When Al_In in InP (electrically neutral) is calculated with DFT-PBEsol, the shortest Al–P distance around Al (×4) is 2.41 angstrom and the Al–P bond-stretching force constant (4 nearest P neighbours) is 5.2 eV/Å².
When Al_Ga in GaP (electrically neutral) is calculated with DFT-r2SCAN, the shortest Al–P distance around Al (×4) is 2.36 angstrom and the Al–P bond-stretching force constant (4 nearest P neighbours) is 6.8 eV/Å².